## orthorhombic PtAu₂MoO₆ (No. 61)
r2SCAN results
calculated band gap: 0.69 eV

## orthorhombic BiGaO₃ (No. 36)
HSE06 results
calculated band gap: 3.17 eV

## triclinic SnNbF₆ (No. 2)
HSE06+D3 results
calculated band gap: 1.99 eV

## monoclinic bismuth scandate (No. 14), treated as non-magnetic
r2SCAN+U+rVV10 results
calculated band gap: 3.13 eV

## Mg3Be4ON4 (R-3m)
GW (G0W0@r2SCAN) results
calculated band gap: 6.32 eV

## tetragonal barium orthotitanate (No. 139)
GW (G0W0@HSE06) results
calculated band gap: 3.97 eV

## orthorhombic Bi₃NbO₅ (No. 31)
r2SCAN+rVV10 results
calculated band gap: 0.00 eV

## CoInO3 (P63mc)
r2SCAN+U results
calculated band gap: 0.60 eV

## orthorhombic Li₃Nb₃Mo₄B₂₀ (No. 44)
HSE06 results
calculated band gap: 0.00 eV

## triclinic Ca₂Ag₂SiO₅ (No. 2)
r2SCAN results
calculated band gap: 0.94 eV

## AgCd2(PO4)2 (I4cm)
HSE06 results
calculated band gap: 2.00 eV

## monoclinic SrZr₂O₅ (No. 10), treated as non-magnetic
r2SCAN results
calculated band gap: 0.00 eV